Computed values

According to DFT-LDA, a 2D sheet of VTeSe<sub>4</sub> [P-1] (number of layers: 2) has a work function of 5.07 eV.
According to HSE06 hybrid DFT, the (001) Ta<sub>6</sub>WMo<sub>5</sub> surface [Immm] (6.8 Å slab) has a work function of 4.79 eV.